First-principles data

We ran r2SCAN meta-GGA on orthorhombic cobalt diantimonide (r2SCAN cell and atomic positions, with b > a > c) and found that its specific Sharvin conductance, (111) plane is 0.360 ×10¹⁵ S/m².
We ran transition-state theory on HSE06-D3(BJ)//r²SCAN+rVV10 on the ligand transfer F* + BCl3 → Cl* + BFCl2, which hands Cl to a top In atom (originally bonded to 6 F; already with 1 Cl in place of as many F) on InF₃ (011̄2) surface (simulation cell with a 1.17 nm² cross-section parallel to the surface) (remark: r2SCAN+rVV10 missed its lab check on barriers) and found that its common logarithm of the reaction frequency per free site in s⁻¹ at 350 °C, gas supplied at 1 Torr is 1.1, its log10 of the rate constant (s⁻¹) from the adsorbed state at 150 °C is -0.5, its log10 of the rate constant (s⁻¹) from the adsorbed state at 250 °C is 2.0 and its log10 of the rate constant (s⁻¹) from the adsorbed state at 350 °C is 3.7.